Q: What does r²SCAN molecular dynamics give for the Si recoil in Si2N2O (sinoite structure, axes c < b < a, bonded to 3 N and 1 O, 200-atom cell at 0 K, kicked about 3° off [-100], 15° from pointing at a bonded neighbour, on a line that passes 0.2 Å from the Si atom 3.1 Å ahead, one trajectory after a recoil of 27.1 eV)?
A: The displacement of the primary knock-on atom from its lattice site at 3.3 fs is 0.43 Å, the displacement of the primary knock-on atom from its lattice site at 4.98 fs is 0.60 Å, the displacement of the primary knock-on atom from its lattice site at 7.77 fs is 0.77 Å, the displacement of the primary knock-on atom from its lattice site at 11.31 fs is 0.89 Å, the displacement of the primary knock-on atom from its lattice site at 16.22 fs is 0.99 Å and the displacement of the primary knock-on atom from its lattice site at 24.4 fs is 1.10 Å.

Q: What does BEEF-vdW on rev-vdW-DF2 geometries give for an ordered monolayer of the phosphonic acid C11H25O3P (R-PO(OH)2 → RPO3H* + ½ H2, R = undecyl) on pristine (111) facet of Ir (5.24 molecules per nm², 1 per cell) (remark: not checked against measurements)?
A: The work function Φ of the uncoated substrate is 5.72 eV.

Q: What does LAK on r²SCAN geometries give for an In atom (with a share of the trapped electrons; neighbours O at 2.01, 2.16 and 2.19 Å; nearest metal In at 2.74 Å; 4.03 Å from the defect) at interstitial H (charge -1; as a hydroxyl; nearest metals In at 2.6 Å, In at 2.7 Å, In at 2.7 Å, In at 3.0 Å and In at 3.1 Å) in amorphous In-Ga-Zn oxide (In:Ga:Zn = 4:1:1) (remark: such values missed their lab check, which had only other elements; a learned potential made the glass; it may ionize in a larger cell; metals trap two of the electrons, and in HSE06 such forms are almost never as stable as charge +1)?
A: The ¹¹⁵In C_Q is -447 MHz and the quadrupolar asymmetry parameter η_Q is 0.33.

Q: What does r²SCAN on HSE06 geometries give for N on O's site next to Nb on Hf's site in monoclinic HfO2 (space group P21/c) (charge +1, spin 1/2, on the O site with 3 Hf at a mean 2.08 Å, about C1 symmetry, nucleus: O with 3 Hf at 2.17 to 2.27 Å and 1 Nb at 2.20 Å, 2.85 Å from the atom with the most spin) (remark: this charge is never the stable one)?
A: The ¹⁷O quadrupole coupling constant is -1.65 MHz and the ∫(ρ↑ − ρ↓) dV over the atom's Voronoi cell is 0.024 electrons.

Q: What does DFT-HSE06 give for the lithium-lithium pair (Li_i–Li_Ga) in beta-Ga2O3 (space group C2/m, #12) (charge 0, spin 1/2, on the Ga site with 4 O at a mean 1.84 Å, about C1 symmetry, nucleus: Ga with 6 O at 1.93 to 2.06 Å, 2.0 Å from the atom with the most spin) (remark: a lower, rearranged state exists; the isotropic part lacks core polarization)?
A: The ⁶⁹Ga isotropic hyperfine coupling is -62.9 MHz and the dipolar hyperfine coupling T(⁶⁹Ga) (A∥ = A_iso + 2T) is 0.34 MHz.

Task: estimate the CCSD(T)//ωB97X-D3(BJ) result for the gas-phase dissociative ionization e⁻ + GeH(OMe)3 → GeH(OMe)2⁺ + OCH3 + 2 e⁻ (remark: not checked against measurements).
Answer: thermochemical reaction threshold ΔE(0 K) 11.02 eV

Task: estimate the PBE0-D3(BJ)//ωB97X-D3(BJ) result for gaseous MoCl5(thf) (name: pentachloro(tetrahydrofuran)molybdenum) (remark: not checked against measurements).
Answer: vertical IP 8.55 eV, adiabatic ionization energy 8.42 eV, vertical first electron affinity 3.42 eV, EA_adiab 3.73 eV and vertical electron detachment energy of the anion 3.88 eV

Task: estimate the DFT-r2SCAN result for vacancy-mediated silicon diffusion in Ru2Al3 (space group I4/mmm, #139) (starting from Si on Ru's site and a vacancy of Ru, whose lowest pair has Si moved to Al's site).
Answer: Bader charge of Si in the lowest-energy configuration 0.11 e, local magnetic moment on Si in the most stable configuration 0 μB, relaxation volume in the lowest-energy state 1.3 Å³, closest Si-Ru contact in the lowest-energy structure 2.39 Å and closest Si-Al contact in the lowest-energy structure 2.65 Å

Q: What does rev-vdW-DF2 give for In in place of one Mo atom 5.2 Å below the Mo(111) surface?
A: The signed vertical distance of In above the clean slab's top atoms is -5.08 Å, the deviation of the indium atom from the regular lattice position is 0.12 Å, the minimum In–Mo interatomic distance is 2.76 Å, the q_Bader(In) is -0.10 e and the maximal displacement magnitude among host atoms is 0.15 Å.

Task: estimate the harmonic transition-state theory on optB88-vdW//rev-vdW-DF2 result for the reaction HfCp2N* → HfCpN* + (Cp)* on Hf/N-terminated HfN(100) (remark: the same calculation in rev-vdW-DF2 missed its lab check on barriers; an adsorbate's ring lies on the surface, and has nearly left its metal).
Answer: log10 of the forward rate constant in s⁻¹ at 200 °C 9.3, log10 of the forward rate constant in s⁻¹ at 300 °C 10.0 and log10 of the forward rate constant in s⁻¹ at 400 °C 10.5

Task: estimate the r²SCAN+rVV10 result for a shorted capacitor of tetragonal (P42/nmc) ZrO2 (100) between RuAl(110) electrodes (8 cation planes thick, clamped to the polar phase's lattice, pseudocubic indices, fourfold axis in the plane along the polar phase's long axis, CsCl-type RuAl strained to fit the film, abrupt single-domain model) (remark: not checked against measurements).
Answer: magnitude of the out-of-plane electric field in the film 0.1 MV/cm

Q: What does optB86b-vdW on r²SCAN geometries give for diffusion of the Bi_Ti-V_Ti complex in Ti2CN (space group I4_1/amd, #141) (an ordered alloy) (remark: the same calculation in r2SCAN missed its lab check; diffusion in real samples may be far faster)?
A: The equilibrium-vacancy diffusion activation energy with μ_Ti set to bulk Ti is 9.63 eV.